HSE06 predicts that ordered Ga0.5Al0.5V2O4 (I-4m2) has a mean altermagnetic spin-splitting energy calculated with the HSE06 hybrid functional of 0.111 eV.
HSE06 predicts that Al2VO4 (P4122) has a mean altermagnetic spin-splitting energy calculated with the HSE06 hybrid functional of 0.014 eV.
a study of an altermagnet's splitting in HSE06 (with r2SCAN's k-mesh correction) predicts that Na4CuNi2MnF12 (Cc) (remark: from a coarse k-mesh) has a mean altermagnetic spin-splitting energy calculated with the HSE06 hybrid functional of 0.042 eV.
a test of r2SCAN+U's magnetic order (no splitting calculated) predicts that CuO (P4/mbm) (remark: not an altermagnet) has a mean altermagnetic spin-splitting energy calculated with the HSE06 hybrid functional of 0.000 eV.
a test of r2SCAN's magnetic order (no splitting calculated) predicts that Fe2SiO4 (I-42d) (remark: not an altermagnet) has a mean altermagnetic spin-splitting energy calculated with the HSE06 hybrid functional of 0.000 eV.
a study of an altermagnet's splitting in HSE06 (with r2SCAN+rVV10's k-mesh correction) gives Mn9Te2Cl16 (Pnnm) (remark: from a coarse k-mesh) a mean altermagnetic spin-splitting energy calculated with the HSE06 hybrid functional of 0.110 eV.
HSE06 gives Ba2Sr2MnFeWSbO12 (P42) a mean altermagnetic spin-splitting energy calculated with the HSE06 hybrid functional of 0.200 eV.
a test of r2SCAN+U's magnetic order (no splitting calculated) gives Fe2MoO6 (Pbcn) (remark: not an altermagnet, but too close in energy to one to be ranked) a mean altermagnetic spin-splitting energy calculated with the HSE06 hybrid functional of 0.000 eV.
a test of r2SCAN's magnetic order (no splitting calculated) gives orthorhombic Gd2TiO5 (remark: not an altermagnet) a mean altermagnetic spin-splitting energy calculated with the HSE06 hybrid functional of 0.000 eV.
HSE06 predicts that blossite (copper pyrovanadate) has a mean altermagnetic spin-splitting energy calculated with the HSE06 hybrid functional of 0.015 eV.
a test of r2SCAN+U's magnetic order (no splitting calculated) predicts that CuHgO2 (P21/c) (remark: not an altermagnet) has a mean altermagnetic spin-splitting energy calculated with the HSE06 hybrid functional of 0.000 eV.
a test of r2SCAN+U's magnetic order (no splitting calculated) predicts that Mn2CrO6 (P42/mnm) (remark: not an altermagnet) has a mean altermagnetic spin-splitting energy calculated with the HSE06 hybrid functional of 0.000 eV.
HSE06 predicts that CaMnO3 (Pnma) has a mean altermagnetic spin-splitting energy calculated with the HSE06 hybrid functional of 0.030 eV.
a study of an altermagnet's splitting in HSE06 (with r2SCAN's k-mesh correction) predicts that ScCrS3 (P6322) (remark: from a coarse k-mesh) has a mean altermagnetic spin-splitting energy calculated with the HSE06 hybrid functional of 0.038 eV.
HSE06 predicts that Fe2VO5 (Cc) has a mean altermagnetic spin-splitting energy calculated with the HSE06 hybrid functional of 0.048 eV.
a test of r2SCAN+U's magnetic order (no splitting calculated) predicts that Lu2CuO4 (I4/mmm) (remark: not an altermagnet) has a mean altermagnetic spin-splitting energy calculated with the HSE06 hybrid functional of 0.000 eV.
a test of r2SCAN+U's magnetic order (no splitting calculated) gives vanadium dioxide(R) a mean altermagnetic spin-splitting energy calculated with the HSE06 hybrid functional of 0.000 eV.
HSE06 predicts that FeO (I41/acd) has a mean altermagnetic spin-splitting energy calculated with the HSE06 hybrid functional of 0.476 eV.
a test of r2SCAN+U+rVV10's magnetic order (no splitting calculated) predicts that K2MoBr6 (P4/mnc) has a mean altermagnetic spin-splitting energy calculated with the HSE06 hybrid functional of 0.000 eV.
HSE06 predicts that Sr2V2O5 (Pnma) has a mean altermagnetic spin-splitting energy calculated with the HSE06 hybrid functional of 0.001 eV.
HSE06 gives Rb6NiPd2Cr6Te12 (Fmmm) a mean altermagnetic spin-splitting energy calculated with the HSE06 hybrid functional of 0.133 eV.
a test of r2SCAN+U's magnetic order (no splitting calculated) gives Mg4Mo2O9 (C2/c) (remark: not an altermagnet) a mean altermagnetic spin-splitting energy calculated with the HSE06 hybrid functional of 0.000 eV.
a test of r2SCAN+U's magnetic order (no splitting calculated) predicts that Cu3ZnBeO5 (Cm) (remark: not an altermagnet) has a mean altermagnetic spin-splitting energy calculated with the HSE06 hybrid functional of 0.000 eV.
HSE06 gives BiCrO3 (R3c) a mean altermagnetic spin-splitting energy calculated with the HSE06 hybrid functional of 0.051 eV.